According to HSE06+D3(BJ), YTiBr6 (R3) (remark: doubtful: it includes the strain energy of another functional's geometry) has an energy relative to the composition-weighted average of YBr3 and TiBr3 in their R-3 forms of 9.747 meV atom⁻¹.